Formula & Space group & Case & Theory & Remark & Result \\
\hline
carbon-bridged OSG (SiCOH) with bridging CH$_2$:O = 1:3 (model Si$_{32}$C$_{16}$O$_{48}$H$_{32}$) & - & reaction Si-C + HCl → Si-Cl + H-C of one molecule with one Si-C bond, at one 1.9 Å bond picked for a low product, with the attacked Si bonded to 1 O and 3 C, and the leaving C to 2 H and 2 Si at angles of 108°, 109° and 117° to the bond & PBE0-D3(BJ) on r2SCAN+rVV10 geometries & barely checked against measurements; the glass is a bond-switching model; probably about 0.2 eV too low, to judge by coupled cluster on molecules & barrier height ΔE‡ relative to the infinitely separated molecule and glass 2.12 eV; E$_a$ (from the molecule's lowest state next to the bond) 2.35 eV \\
ZnGaInO$_4$ & No. 10 & point defect P$_\text{O}$, Ga and Zn ordered in rows, charge +2, spin 1/2, on the O site with 2 Ga and 2 Zn at a mean 2.03 Å, about C1 symmetry, nucleus: P with 1 O at 1.61 Å, 1 Zn at 2.30 Å and 2 Ga at 2.32 Å, part of the defect and with the most spin & r2SCAN on HSE06 geometries & this charge is never the stable one; the isotropic part lacks core polarization & ³¹P Fermi contact hyperfine constant 194 MHz; anisotropic part of the ³¹P hyperfine tensor, (A∥ − a$_{iso}$)/2 198 MHz \\
amorphous In-Ga-Zn oxide (In:Ga:Zn = 4:2:3) & - & O atom (bonded to 1 In, 1 Ga and 2 Zn; 3.88 Å from the defect) at an O vacancy holding two H (charge 0; as two H on metals; the missing O was bonded to 3 In; nearest metals In at 2.0 Å, In at 2.2 Å, In at 2.3 Å, Ga at 3.0 Å and Zn at 3.1 Å) & r²SCAN & not checked against measurements; a learned potential made the glass; with the core hole its sign may differ & initial-state O 1s core-level shift (CLS) from the mean O binding energy in the defect-free film -0.24 eV; initial-state oxygen 1s core-electron binding energy minus that of the same atom without the defect -0.07 eV \\
pseudomorphic Al film on the bare TiC(100) surface & - & - & r2SCAN+rVV10 & - & ε$_∥$ vs. own fcc (100) (+ tensile, − compressive) 8.3 %; epitaxial strain relative to bcc (100) at the same volume per atom (positive = tensile) -3.5 % \\